Relaxed structures from a DFT study of Cd on Si's site in Si (Fd-3m)

They can include metastable forms and reference structures, such as a clean host or a free molecule. Learned potentials proposed many of the starting structures, and made any amorphous part.

A periodic cell (CdSi215, charge -2), relaxed in HSE06:
216
Lattice="16.3327 0 0 0 0 16.3327 0 -16.3327 0" pbc="T T T"
Si 0.68 -15.653 0.677
Si 6.134 -15.651 0.69
Si 11.57 -15.652 0.679
Si 3.401 -12.931 0.68
Si 8.849 -12.93 0.679
Si 14.291 -12.931 0.679
Si 0.682 -10.199 0.69
Si 6.124 -10.209 0.68
Si 11.569 -10.21 0.679
Si 3.403 -7.484 0.679
Si 8.848 -7.485 0.68
Si 14.29 -7.495 0.69
Si 0.681 -4.763 0.679
Si 6.123 -4.764 0.679
Si 11.57 -4.762 0.68
Si 3.402 -2.042 0.679
Si 8.838 -2.043 0.69
Si 14.292 -2.041 0.677
Si 4.763 -14.291 2.043
Si 10.209 -14.291 2.041
Si 15.652 -14.292 2.042
Si 2.042 -11.57 2.043
Si 7.486 -11.57 2.042
Si 12.93 -11.57 2.041
Si 4.763 -8.847 2.042
Si 10.209 -8.847 2.042
Si 15.652 -8.847 2.042
Si 2.042 -6.124 2.041
Si 7.486 -6.124 2.042
Si 12.93 -6.124 2.043
Si 4.763 -3.403 2.041
Si 10.209 -3.403 2.043
Si 15.652 -3.401 2.042
Si 2.041 -0.68 2.042
Si 7.486 -0.681 2.042
Si 12.931 -0.681 2.042
Si 3.402 -15.652 3.404
Si 8.838 -15.651 3.393
Si 14.292 -15.653 3.406
Si 0.681 -12.931 3.404
Si 6.123 -12.93 3.404
Si 11.57 -12.931 3.403
Si 3.403 -10.21 3.404
Si 8.848 -10.209 3.403
Si 14.29 -10.199 3.393
Si 0.682 -7.495 3.393
Si 6.124 -7.485 3.403
Si 11.569 -7.484 3.404
Si 3.401 -4.762 3.403
Si 8.849 -4.764 3.404
Si 14.291 -4.763 3.404
Si 0.68 -2.041 3.406
Si 6.134 -2.043 3.393
Si 11.57 -2.042 3.404
Si 15.65 -11.55 4.745
Si 15.655 -6.143 4.745
Si 4.782 -0.683 4.745
Si 10.189 -0.678 4.745
Si 2.033 -14.3 4.773
Si 7.485 -14.291 4.765
Si 12.929 -14.29 4.767
Si 4.76 -11.572 4.767
Si 10.209 -11.57 4.765
Si 2.042 -8.848 4.765
Si 7.486 -8.847 4.765
Si 12.93 -8.846 4.765
Si 4.763 -6.124 4.765
Si 10.211 -6.121 4.767
Si 2.043 -3.404 4.767
Si 7.487 -3.403 4.765
Si 12.939 -3.394 4.773
Si 15.652 -0.681 4.772
Si 0.676 -15.657 6.145
Si 6.123 -15.652 6.125
Si 11.545 -15.663 6.101
Si 3.398 -12.935 6.129
Si 8.848 -12.931 6.126
Si 14.302 -12.906 6.101
Si 0.681 -10.21 6.125
Si 6.123 -10.21 6.125
Si 11.57 -10.209 6.126
Si 3.401 -7.485 6.126
Si 8.849 -7.484 6.125
Si 14.291 -7.484 6.125
Si 0.67 -4.787 6.101
Si 6.124 -4.762 6.126
Si 11.574 -4.759 6.129
Si 3.427 -2.031 6.101
Si 8.849 -2.042 6.125
Si 14.296 -2.037 6.145
Si 4.755 -14.3 7.495
Si 10.211 -14.29 7.485
Si 15.62 -14.272 7.466
Si 2.033 -11.578 7.495
Si 7.485 -11.57 7.485
Si 12.929 -11.572 7.485
Si 4.763 -8.848 7.485
Si 10.209 -8.846 7.485
Si 15.652 -8.847 7.487
Si 2.043 -6.121 7.485
Si 7.487 -6.124 7.485
Si 12.939 -6.116 7.495
Si 4.761 -3.404 7.485
Si 10.217 -3.394 7.495
Si 15.684 -3.422 7.466
Si 2.061 -0.712 7.466
Si 7.486 -0.68 7.487
Si 12.911 -0.649 7.466
Si 8.851 -15.653 8.847
Si 14.22 -15.581 8.776
Si 6.123 -12.931 8.846
Si 3.402 -10.21 8.846
Si 8.838 -10.199 8.846
Si 14.292 -10.212 8.848
Si 0.68 -7.482 8.848
Si 6.134 -7.495 8.846
Si 11.57 -7.484 8.847
Si 8.849 -4.763 8.847
Si 0.752 -2.113 8.776
Si 6.121 -2.041 8.847
Si 3.383 -15.657 8.852
Si 0.676 -12.95 8.852
Si 11.545 -12.906 8.858
Si 3.427 -4.787 8.857
Si 14.296 -4.744 8.852
Si 11.589 -2.037 8.852
Si 2.061 -14.272 10.24
Si 7.486 -14.292 10.208
Si 12.911 -14.272 10.176
Si 4.783 -11.55 10.211
Si 10.189 -11.55 10.205
Si 15.652 -11.577 10.208
Si 2.041 -8.847 10.208
Si 7.486 -8.847 10.208
Si 12.931 -8.847 10.208
Si 4.782 -6.143 10.205
Si 10.189 -6.143 10.211
Si 15.652 -6.116 10.208
Si 2.061 -3.422 10.176
Si 7.486 -3.401 10.208
Si 12.911 -3.422 10.24
Si 4.756 -0.681 10.208
Si 10.216 -0.681 10.208
Cd 15.652 -0.68 10.208
Si 6.121 -15.653 11.568
Si 11.589 -15.657 11.564
Si 0.752 -15.581 11.64
Si 3.427 -12.906 11.558
Si 8.849 -12.931 11.569
Si 14.296 -12.95 11.564
Si 0.68 -10.212 11.568
Si 6.134 -10.199 11.57
Si 11.57 -10.21 11.569
Si 3.402 -7.484 11.569
Si 8.838 -7.495 11.57
Si 14.292 -7.482 11.568
Si 6.123 -4.763 11.569
Si 11.545 -4.787 11.558
Si 0.676 -4.744 11.564
Si 14.22 -2.113 11.64
Si 3.383 -2.037 11.564
Si 8.851 -2.041 11.568
Si 4.761 -14.29 12.931
Si 10.217 -14.3 12.921
Si 15.684 -14.271 12.95
Si 2.043 -11.572 12.931
Si 7.487 -11.57 12.931
Si 12.939 -11.578 12.921
Si 4.763 -8.846 12.931
Si 10.209 -8.848 12.931
Si 15.652 -8.847 12.929
Si 2.033 -6.116 12.921
Si 7.485 -6.124 12.931
Si 12.929 -6.121 12.931
Si 4.755 -3.394 12.921
Si 10.211 -3.404 12.931
Si 15.621 -3.422 12.95
Si 7.486 -0.681 12.929
Si 12.911 -0.712 12.95
Si 2.061 -0.649 12.95
Si 3.427 -15.663 14.315
Si 8.849 -15.652 14.291
Si 14.296 -15.657 14.271
Si 0.67 -12.906 14.315
Si 6.124 -12.931 14.29
Si 11.574 -12.935 14.287
Si 3.401 -10.209 14.29
Si 8.849 -10.21 14.291
Si 14.291 -10.21 14.291
Si 0.681 -7.484 14.291
Si 6.123 -7.484 14.291
Si 11.57 -7.485 14.29
Si 3.398 -4.759 14.287
Si 8.848 -4.762 14.29
Si 14.302 -4.788 14.315
Si 0.676 -2.037 14.271
Si 6.123 -2.042 14.291
Si 11.545 -2.031 14.315
Si 2.043 -14.29 15.649
Si 12.939 -14.3 15.643
Si 10.211 -11.572 15.649
Si 4.76 -6.121 15.649
Si 2.033 -3.394 15.643
Si 12.929 -3.404 15.649
Si 15.652 -0.681 15.644
Si 7.487 -14.291 15.651
Si 4.763 -11.57 15.651
Si 15.655 -11.55 15.671
Si 2.042 -8.846 15.651
Si 7.486 -8.847 15.651
Si 12.93 -8.848 15.651
Si 10.209 -6.124 15.651
Si 15.65 -6.143 15.671
Si 7.485 -3.403 15.651
Si 4.783 -0.678 15.671
Si 10.189 -0.683 15.671

A periodic cell (CdSi215, net moment 2 μB), relaxed in HSE06:
216
Lattice="16.3327 0 0 0 0 16.3327 0 -16.3327 0" pbc="T T T"
Si 0.679 -15.653 0.676
Si 6.13 -15.651 0.683
Si 11.571 -15.655 0.676
Si 3.404 -12.929 0.677
Si 8.849 -12.932 0.681
Si 14.291 -12.934 0.675
Si 0.682 -10.202 0.684
Si 6.125 -10.208 0.681
Si 11.568 -10.213 0.683
Si 3.401 -7.483 0.681
Si 8.845 -7.488 0.683
Si 14.287 -7.498 0.693
Si 0.678 -4.762 0.676
Si 6.119 -4.765 0.683
Si 11.565 -4.768 0.686
Si 3.399 -2.042 0.675
Si 8.835 -2.046 0.693
Si 14.289 -2.044 0.678
Si 4.767 -14.288 2.038
Si 10.213 -14.293 2.039
Si 15.654 -14.291 2.038
Si 2.045 -11.566 2.038
Si 7.488 -11.569 2.041
Si 12.932 -11.574 2.04
Si 4.764 -8.845 2.041
Si 10.208 -8.849 2.043
Si 15.653 -8.849 2.045
Si 2.04 -6.12 2.039
Si 7.484 -6.125 2.043
Si 12.927 -6.128 2.046
Si 4.759 -3.401 2.04
Si 10.205 -3.406 2.046
Si 15.651 -3.403 2.039
Si 2.042 -0.679 2.038
Si 7.484 -0.68 2.045
Si 12.93 -0.682 2.039
Si 3.406 -15.65 3.396
Si 8.848 -15.651 3.398
Si 14.292 -15.652 3.398
Si 0.683 -12.927 3.396
Si 6.127 -12.928 3.401
Si 11.571 -12.933 3.403
Si 3.404 -10.206 3.401
Si 8.848 -10.209 3.404
Si 14.289 -10.204 3.396
Si 0.682 -7.485 3.397
Si 6.124 -7.485 3.404
Si 11.567 -7.488 3.406
Si 3.4 -4.761 3.403
Si 8.845 -4.766 3.406
Si 14.29 -4.764 3.401
Si 0.681 -2.041 3.398
Si 6.129 -2.044 3.396
Si 11.569 -2.043 3.401
Si 15.659 -11.552 4.747
Si 4.781 -0.674 4.747
Si 2.047 -14.285 4.756
Si 7.492 -14.289 4.76
Si 12.935 -14.293 4.766
Si 4.767 -11.566 4.761
Si 10.212 -11.57 4.763
Si 2.044 -8.841 4.76
Si 7.487 -8.846 4.764
Si 12.93 -8.849 4.764
Si 4.762 -6.121 4.763
Si 10.208 -6.125 4.767
Si 15.649 -6.131 4.756
Si 2.039 -3.398 4.765
Si 7.484 -3.403 4.764
Si 12.929 -3.403 4.764
Si 10.201 -0.684 4.757
Si 15.654 -0.679 4.758
Si 11.559 -15.654 6.116
Si 0.685 -15.648 6.111
Si 6.133 -15.649 6.119
Si 3.406 -12.927 6.122
Si 8.852 -12.93 6.124
Si 14.295 -12.903 6.1
Si 0.683 -10.2 6.119
Si 6.127 -10.206 6.124
Si 11.57 -10.209 6.125
Si 3.403 -7.481 6.124
Si 8.847 -7.486 6.126
Si 14.289 -7.486 6.125
Si 0.679 -4.774 6.115
Si 6.124 -4.763 6.125
Si 11.569 -4.763 6.128
Si 3.43 -2.038 6.1
Si 8.847 -2.044 6.125
Si 14.294 -2.039 6.12
Si 4.776 -14.284 7.479
Si 10.21 -14.294 7.489
Si 15.674 -14.249 7.451
Si 2.049 -11.557 7.479
Si 7.492 -11.567 7.483
Si 12.934 -11.569 7.487
Si 4.766 -8.841 7.483
Si 10.21 -8.847 7.485
Si 15.653 -8.845 7.484
Si 2.039 -6.123 7.489
Si 7.485 -6.123 7.485
Si 12.931 -6.125 7.488
Si 4.765 -3.399 7.487
Si 10.208 -3.402 7.488
Si 15.638 -3.417 7.478
Si 2.084 -0.659 7.451
Si 7.488 -0.68 7.484
Si 12.916 -0.694 7.479
Si 14.203 -15.519 8.719
Si 0.813 -2.131 8.719
Si 8.847 -15.654 8.848
Si 3.422 -15.64 8.846
Si 0.693 -12.91 8.846
Si 6.133 -12.924 8.845
Si 11.558 -12.918 8.848
Si 3.409 -10.199 8.845
Si 8.846 -10.204 8.846
Si 14.292 -10.204 8.847
Si 0.679 -7.485 8.848
Si 6.129 -7.487 8.846
Si 11.566 -7.488 8.849
Si 3.415 -4.775 8.848
Si 8.845 -4.767 8.848
Si 6.129 -2.041 8.847
Si 14.28 -4.765 8.863
Si 11.568 -2.053 8.863
Si 7.489 -14.289 10.208
Si 12.915 -14.277 10.223
Si 2.105 -14.228 10.198
Si 10.2 -11.561 10.212
Si 15.655 -11.561 10.207
Si 4.791 -11.542 10.203
Si 2.043 -8.844 10.208
Si 7.484 -8.849 10.208
Si 12.929 -8.847 10.209
Si 10.178 -6.155 10.21
Si 4.772 -6.132 10.212
Si 15.649 -6.128 10.21
Si 12.87 -3.463 10.234
Si 2.056 -3.418 10.222
Si 7.486 -3.404 10.209
Si 4.771 -0.677 10.207
Si 10.205 -0.684 10.21
Cd 15.623 -0.709 10.273
Si 6.129 -15.65 11.571
Si 11.573 -15.67 11.576
Si 0.814 -15.518 11.612
Si 3.446 -12.887 11.569
Si 8.849 -12.932 11.571
Si 14.3 -12.925 11.569
Si 0.683 -10.203 11.571
Si 6.135 -10.197 11.573
Si 11.569 -10.208 11.571
Si 3.401 -7.484 11.571
Si 8.831 -7.502 11.574
Si 14.287 -7.487 11.573
Si 0.663 -4.76 11.576
Si 6.125 -4.764 11.571
Si 11.521 -4.812 11.575
Si 14.168 -2.165 11.646
Si 3.408 -2.033 11.569
Si 8.846 -2.046 11.573
Si 4.767 -14.288 12.929
Si 10.212 -14.297 12.928
Si 15.659 -14.281 12.935
Si 2.045 -11.565 12.929
Si 7.488 -11.57 12.931
Si 12.932 -11.569 12.931
Si 10.205 -8.852 12.934
Si 4.763 -8.845 12.931
Si 15.651 -8.846 12.932
Si 2.036 -6.121 12.928
Si 7.481 -6.128 12.934
Si 12.921 -6.134 12.937
Si 4.763 -3.401 12.931
Si 10.199 -3.411 12.937
Si 2.051 -0.673 12.934
Si 7.487 -0.681 12.932
Si 15.617 -3.437 12.959
Si 12.896 -0.716 12.959
Si 3.415 -15.652 14.3
Si 8.848 -15.654 14.294
Si 14.292 -15.67 14.273
Si 0.681 -12.917 14.3
Si 6.127 -12.93 14.293
Si 11.572 -12.935 14.289
Si 3.403 -10.205 14.293
Si 8.847 -10.212 14.295
Si 14.291 -10.208 14.293
Si 0.679 -7.485 14.294
Si 6.12 -7.486 14.295
Si 11.565 -7.494 14.297
Si 3.398 -4.761 14.289
Si 8.839 -4.768 14.297
Si 14.286 -4.796 14.322
Si 0.663 -2.041 14.273
Si 6.125 -2.042 14.293
Si 11.536 -2.047 14.322
Si 2.041 -14.291 15.65
Si 12.937 -14.3 15.641
Si 2.032 -3.395 15.641
Si 15.65 -0.682 15.649
Si 7.489 -14.291 15.652
Si 4.764 -11.568 15.65
Si 10.21 -11.574 15.652
Si 15.652 -11.561 15.66
Si 12.928 -8.852 15.657
Si 2.042 -8.844 15.652
Si 7.485 -8.848 15.653
Si 4.759 -6.123 15.652
Si 10.205 -6.127 15.655
Si 15.648 -6.145 15.673
Si 7.481 -3.405 15.657
Si 12.923 -3.41 15.657
Si 4.772 -0.681 15.66
Si 10.187 -0.685 15.673

A periodic cell (CdSi215, charge -1, net moment 1 μB), relaxed in HSE06:
216
Lattice="16.3327 0 0 0 0 16.3327 0 -16.3327 0" pbc="T T T"
Si 0.682 -15.651 0.643
Si 6.122 -15.652 0.68
Si 11.529 -15.61 0.705
Si 3.413 -12.919 0.675
Si 8.823 -12.906 0.682
Si 14.289 -12.935 0.678
Si 0.681 -10.211 0.68
Si 6.127 -10.206 0.68
Si 11.569 -10.209 0.682
Si 3.427 -7.51 0.682
Si 8.84 -7.493 0.686
Si 14.294 -7.487 0.683
Si 0.723 -4.803 0.705
Si 6.124 -4.764 0.682
Si 11.558 -4.775 0.704
Si 3.397 -2.044 0.678
Si 8.846 -2.039 0.683
Cd 14.338 -1.995 0.726
Si 4.756 -14.295 2.04
Si 10.172 -14.256 2.038
Si 15.639 -14.318 2.028
Si 2.038 -11.576 2.04
Si 7.472 -11.559 2.044
Si 12.93 -11.573 2.041
Si 4.774 -8.861 2.044
Si 10.208 -8.849 2.045
Si 15.655 -8.849 2.044
Si 2.077 -6.161 2.038
Si 7.483 -6.125 2.045
Si 4.76 -3.403 2.042
Si 2.015 -0.694 2.028
Si 7.484 -0.678 2.044
Si 12.944 -6.126 2.056
Si 15.716 -3.533 2.105
Si 10.206 -3.389 2.056
Si 12.8 -0.617 2.105
Si 3.386 -15.665 3.39
Si 14.254 -15.651 3.404
Si 8.844 -15.648 3.406
Si 0.668 -12.947 3.39
Si 6.118 -12.933 3.402
Si 11.565 -12.929 3.405
Si 3.4 -10.215 3.402
Si 8.844 -10.209 3.405
Si 14.291 -10.211 3.402
Si 0.684 -7.489 3.406
Si 6.124 -7.489 3.405
Si 11.571 -7.487 3.404
Si 3.404 -4.768 3.405
Si 8.846 -4.762 3.404
Si 14.316 -4.803 3.444
Si 0.683 -2.079 3.404
Si 6.122 -2.042 3.402
Si 11.529 -2.017 3.444
Si 15.64 -0.694 4.737
Si 2.034 -14.299 4.756
Si 7.481 -14.291 4.764
Si 12.933 -14.278 4.776
Si 4.76 -11.573 4.764
Si 10.207 -11.568 4.766
Si 15.651 -11.576 4.76
Si 2.042 -8.852 4.764
Si 12.931 -8.85 4.767
Si 7.487 -8.846 4.767
Si 15.649 -6.161 4.799
Si 4.765 -6.126 4.766
Si 10.21 -6.123 4.764
Si 2.055 -3.4 4.777
Si 7.483 -3.402 4.767
Si 12.932 -3.401 4.752
Si 4.756 -0.681 4.76
Si 10.172 -0.684 4.799
Si 0.668 -15.665 6.108
Si 6.118 -15.653 6.122
Si 11.565 -15.65 6.125
Si 3.397 -12.936 6.119
Si 8.845 -12.931 6.124
Si 14.286 -12.92 6.135
Si 0.68 -10.215 6.122
Si 6.124 -10.209 6.124
Si 11.567 -10.207 6.127
Si 3.402 -7.488 6.124
Si 8.849 -7.484 6.126
Si 14.293 -7.51 6.149
Si 0.683 -4.768 6.125
Si 6.126 -4.766 6.127
Si 11.575 -4.758 6.121
Si 3.414 -2.046 6.135
Si 8.823 -2.04 6.149
Si 14.289 -2.044 6.119
Si 4.76 -14.291 7.482
Si 10.207 -14.289 7.487
Si 15.651 -14.295 7.478
Si 2.042 -11.573 7.482
Si 7.486 -11.568 7.486
Si 12.929 -11.562 7.493
Si 15.655 -8.861 7.495
Si 4.765 -8.847 7.486
Si 10.209 -8.844 7.489
Si 2.044 -6.126 7.487
Si 7.489 -6.124 7.489
Si 12.93 -6.126 7.486
Si 4.771 -3.404 7.493
Si 10.207 -3.403 7.486
Si 15.653 -3.403 7.482
Si 2.038 -0.681 7.478
Si 7.472 -0.677 7.495
Si 12.93 -0.68 7.482
Si 3.4 -15.653 8.84
Si 14.291 -15.652 8.844
Si 8.844 -15.649 8.846
Si 0.68 -12.933 8.84
Si 6.124 -12.93 8.845
Si 11.567 -12.927 8.847
Si 3.403 -10.209 8.845
Si 8.848 -10.206 8.848
Si 14.291 -10.206 8.849
Si 0.684 -7.489 8.846
Si 6.127 -7.485 8.848
Si 3.406 -4.766 8.847
Si 14.293 -4.764 8.845
Si 0.681 -2.042 8.844
Si 6.127 -2.042 8.849
Si 11.569 -2.04 8.845
Si 11.57 -7.482 8.851
Si 8.851 -4.763 8.851
Si 2.042 -14.291 10.202
Si 7.487 -14.288 10.209
Si 12.931 -14.287 10.204
Si 4.765 -11.568 10.207
Si 10.209 -11.566 10.211
Si 15.655 -11.559 10.194
Si 2.045 -8.846 10.209
Si 7.489 -8.844 10.21
Si 12.931 -8.848 10.207
Si 4.767 -6.124 10.211
Si 10.212 -6.12 10.215
Si 15.656 -6.125 10.205
Si 2.046 -3.402 10.204
Si 7.485 -3.402 10.207
Si 12.934 -3.399 10.207
Si 4.774 -0.677 10.194
Si 10.208 -0.677 10.205
Si 15.655 -0.678 10.205
Si 14.293 -12.906 11.544
Si 3.427 -2.04 11.544
Si 11.571 -15.651 11.567
Si 0.684 -15.648 11.566
Si 6.124 -15.649 11.566
Si 3.402 -12.93 11.566
Si 8.849 -12.928 11.571
Si 0.684 -10.208 11.566
Si 6.127 -10.206 11.569
Si 11.57 -10.204 11.573
Si 3.405 -7.484 11.571
Si 8.851 -7.482 11.573
Si 14.297 -7.493 11.562
Si 0.682 -4.762 11.567
Si 6.129 -4.763 11.573
Si 11.576 -4.757 11.576
Si 8.84 -2.036 11.561
Si 14.294 -2.039 11.568
Si 4.765 -14.289 12.929
Si 10.21 -14.29 12.932
Si 15.649 -14.255 12.894
Si 2.044 -11.568 12.929
Si 7.489 -11.566 12.931
Si 12.93 -11.568 12.929
Si 4.767 -8.844 12.931
Si 10.212 -8.84 12.934
Si 15.656 -8.849 12.929
Si 2.043 -6.123 12.932
Si 7.493 -6.12 12.934
Si 12.941 -6.132 12.922
Si 4.765 -3.403 12.929
Si 10.2 -3.392 12.922
Si 15.667 -3.389 12.928
Si 2.077 -0.684 12.894
Si 7.483 -0.677 12.929
Si 12.944 -0.666 12.928
Si 8.846 -15.651 14.293
Si 3.404 -15.65 14.286
Si 14.316 -15.61 14.251
Si 0.683 -12.929 14.286
Si 6.126 -12.927 14.288
Si 11.575 -12.934 14.296
Si 3.406 -10.207 14.288
Si 8.851 -10.204 14.292
Si 14.293 -10.209 14.291
Si 0.682 -7.487 14.293
Si 6.129 -7.482 14.292
Si 11.576 -7.479 14.298
Si 3.399 -4.758 14.296
Si 8.854 -4.757 14.298
Si 14.315 -4.775 14.28
Si 0.723 -2.017 14.251
Si 6.124 -2.04 14.291
Si 11.558 -2.018 14.279
Si 12.825 -3.507 15.547
Si 15.716 -0.617 15.521
Si 2.055 -14.278 15.655
Si 7.482 -14.287 15.653
Si 12.932 -14.303 15.654
Si 4.771 -11.562 15.651
Si 10.207 -11.568 15.652
Si 15.653 -11.573 15.651
Si 2.046 -8.85 15.653
Si 7.485 -8.848 15.652
Si 12.934 -8.848 15.655
Si 4.765 -6.126 15.652
Si 10.2 -6.132 15.663
Si 15.667 -6.126 15.666
Si 2.03 -3.401 15.654
Si 7.485 -3.399 15.655
Si 4.76 -0.68 15.651
Si 10.206 -0.666 15.665

A periodic cell (CdSi215, charge -2), relaxed in HSE06:
216
Lattice="16.3327 0 0 0 0 16.3327 0 -16.3327 0" pbc="T T T"
Si 0.681 -15.653 0.676
Si 6.135 -15.652 0.689
Si 11.57 -15.652 0.678
Si 3.402 -12.932 0.679
Si 8.849 -12.931 0.678
Si 14.291 -12.931 0.678
Si 0.682 -10.199 0.689
Si 6.125 -10.209 0.679
Si 11.57 -10.21 0.678
Si 3.403 -7.484 0.678
Si 8.848 -7.486 0.679
Si 14.291 -7.496 0.689
Si 0.682 -4.764 0.678
Si 6.124 -4.764 0.678
Si 11.571 -4.763 0.679
Si 3.403 -2.042 0.678
Si 8.838 -2.043 0.689
Si 14.293 -2.041 0.676
Si 4.763 -14.291 2.042
Si 10.21 -14.291 2.04
Si 15.653 -14.293 2.041
Si 2.043 -11.571 2.042
Si 7.487 -11.57 2.041
Si 12.93 -11.571 2.04
Si 4.764 -8.847 2.041
Si 10.21 -8.847 2.041
Si 15.653 -8.847 2.041
Si 2.043 -6.124 2.04
Si 7.487 -6.124 2.041
Si 12.93 -6.124 2.042
Si 4.763 -3.404 2.04
Si 10.21 -3.404 2.042
Si 15.653 -3.402 2.041
Si 2.041 -0.681 2.041
Si 7.487 -0.681 2.041
Si 12.932 -0.681 2.041
Si 3.403 -15.652 3.403
Si 8.838 -15.652 3.393
Si 14.293 -15.653 3.406
Si 0.682 -12.931 3.403
Si 6.124 -12.931 3.404
Si 11.571 -12.932 3.403
Si 3.403 -10.21 3.404
Si 8.848 -10.209 3.403
Si 14.291 -10.199 3.393
Si 0.682 -7.496 3.393
Si 6.125 -7.486 3.403
Si 11.57 -7.485 3.404
Si 3.402 -4.763 3.403
Si 8.849 -4.764 3.404
Si 14.292 -4.764 3.403
Si 0.681 -2.041 3.406
Si 6.135 -2.043 3.393
Si 11.57 -2.042 3.403
Si 15.65 -11.551 4.744
Si 15.656 -6.144 4.744
Si 4.783 -0.684 4.744
Si 10.19 -0.678 4.744
Si 2.034 -14.3 4.772
Si 7.486 -14.291 4.764
Si 12.93 -14.29 4.766
Si 4.761 -11.573 4.766
Si 10.21 -11.571 4.764
Si 2.043 -8.848 4.764
Si 7.487 -8.847 4.764
Si 12.93 -8.846 4.764
Si 4.763 -6.124 4.764
Si 10.212 -6.122 4.766
Si 2.043 -3.404 4.766
Si 7.488 -3.404 4.764
Si 12.94 -3.394 4.772
Si 15.653 -0.681 4.771
Si 0.677 -15.657 6.144
Si 6.124 -15.652 6.125
Si 11.546 -15.663 6.1
Si 3.399 -12.935 6.128
Si 8.848 -12.932 6.125
Si 14.303 -12.907 6.1
Si 0.682 -10.21 6.125
Si 6.124 -10.21 6.124
Si 11.571 -10.209 6.125
Si 3.402 -7.486 6.125
Si 8.849 -7.484 6.124
Si 14.292 -7.485 6.125
Si 0.67 -4.788 6.1
Si 6.125 -4.763 6.125
Si 11.574 -4.76 6.129
Si 3.427 -2.031 6.1
Si 8.849 -2.042 6.125
Si 14.297 -2.037 6.144
Si 4.756 -14.3 7.494
Si 10.212 -14.29 7.484
Si 15.621 -14.272 7.465
Si 2.034 -11.578 7.494
Si 7.486 -11.571 7.485
Si 12.93 -11.573 7.484
Si 4.763 -8.848 7.484
Si 10.21 -8.846 7.485
Si 15.653 -8.847 7.486
Si 2.043 -6.122 7.484
Si 7.488 -6.124 7.485
Si 12.94 -6.116 7.494
Si 4.761 -3.404 7.484
Si 10.218 -3.394 7.494
Si 15.685 -3.422 7.466
Si 2.062 -0.713 7.466
Si 7.487 -0.681 7.486
Si 12.911 -0.649 7.465
Si 8.851 -15.653 8.847
Si 14.221 -15.582 8.775
Si 6.124 -12.931 8.846
Si 3.403 -10.21 8.846
Si 8.838 -10.199 8.845
Si 14.293 -10.212 8.847
Si 0.681 -7.483 8.847
Si 6.135 -7.496 8.845
Si 11.57 -7.485 8.846
Si 8.849 -4.764 8.846
Si 0.752 -2.113 8.775
Si 6.122 -2.041 8.847
Si 3.384 -15.657 8.851
Si 0.676 -12.95 8.851
Si 11.546 -12.907 8.857
Si 3.427 -4.788 8.857
Si 14.297 -4.744 8.851
Si 11.59 -2.037 8.851
Si 2.062 -14.272 10.239
Si 7.487 -14.293 10.207
Si 12.911 -14.272 10.175
Si 4.783 -11.551 10.21
Si 10.19 -11.551 10.205
Si 15.653 -11.578 10.207
Si 2.041 -8.847 10.207
Si 7.487 -8.847 10.207
Si 12.932 -8.847 10.207
Si 4.783 -6.144 10.205
Si 10.19 -6.144 10.21
Si 15.653 -6.117 10.207
Si 2.062 -3.423 10.175
Si 7.487 -3.402 10.207
Si 12.911 -3.423 10.239
Si 4.756 -0.681 10.207
Si 10.217 -0.681 10.207
Cd 15.653 -0.681 10.208
Si 6.122 -15.653 11.568
Si 11.59 -15.658 11.563
Si 0.753 -15.581 11.64
Si 14.297 -12.951 11.563
Si 3.427 -12.907 11.558
Si 8.849 -12.931 11.569
Si 0.681 -10.212 11.568
Si 6.135 -10.199 11.569
Si 11.57 -10.21 11.569
Si 3.403 -7.485 11.569
Si 8.838 -7.496 11.569
Si 14.293 -7.483 11.568
Si 6.124 -4.764 11.569
Si 11.546 -4.788 11.558
Si 0.677 -4.744 11.563
Si 14.22 -2.114 11.64
Si 3.384 -2.037 11.563
Si 8.851 -2.041 11.568
Si 4.761 -14.29 12.93
Si 10.218 -14.3 12.92
Si 15.685 -14.272 12.949
Si 2.043 -11.573 12.93
Si 7.488 -11.571 12.93
Si 12.94 -11.579 12.92
Si 4.763 -8.846 12.93
Si 10.21 -8.848 12.93
Si 15.653 -8.847 12.928
Si 2.034 -6.116 12.92
Si 7.486 -6.124 12.93
Si 12.93 -6.122 12.93
Si 4.756 -3.394 12.92
Si 10.212 -3.404 12.93
Si 15.621 -3.423 12.949
Si 7.487 -0.681 12.928
Si 12.911 -0.713 12.949
Si 2.062 -0.649 12.949
Si 3.427 -15.663 14.314
Si 8.849 -15.652 14.29
Si 14.297 -15.658 14.27
Si 0.671 -12.907 14.314
Si 6.125 -12.932 14.289
Si 11.574 -12.935 14.286
Si 3.402 -10.209 14.289
Si 8.849 -10.21 14.29
Si 14.292 -10.21 14.29
Si 0.682 -7.485 14.29
Si 6.124 -7.485 14.29
Si 11.571 -7.486 14.289
Si 3.399 -4.76 14.286
Si 8.848 -4.763 14.289
Si 14.303 -4.788 14.314
Si 0.676 -2.037 14.27
Si 6.124 -2.042 14.29
Si 11.546 -2.031 14.314
Si 2.043 -14.29 15.648
Si 12.94 -14.3 15.642
Si 10.212 -11.573 15.648
Si 4.761 -6.122 15.648
Si 2.034 -3.394 15.642
Si 12.93 -3.404 15.648
Si 15.653 -0.681 15.643
Si 7.488 -14.291 15.65
Si 4.763 -11.571 15.65
Si 15.656 -11.551 15.67
Si 2.043 -8.846 15.65
Si 7.487 -8.847 15.65
Si 12.93 -8.848 15.65
Si 10.21 -6.124 15.65
Si 15.65 -6.144 15.67
Si 7.486 -3.404 15.65
Si 4.783 -0.678 15.67
Si 10.19 -0.684 15.67
